DFT results

DD-PBE0 run on substitutional N at the O site in low-density amorphous InGaZnO4 (ρ = 5.24 g/cm³), O site, first coordination shell in the undefected structure: 2 Ga (1.82, 1.89 Å) + 1 Zn (2.03 Å) (remark: a learned potential made the glass; not checked against measurements, and a related check on crystals missed; one site in one model) finished: (+/−) CTL below the CBM = 1.70 eV, (+/−) CTL above the VBM = 1.91 eV